First-principles data

When B for Si in plane 2 (site 5, with 4 Si as neighbours) at a contact of amorphous Ti0.50Si0.50 on Si, wide sample 6 is calculated with r2SCAN (VASP, relaxed, k points: 3), the segregation energy relative to the bulk is -0.66 eV, the ΔΦ_Bn is 0.147 eV and the dopant-induced volume change is -13.8 Å3.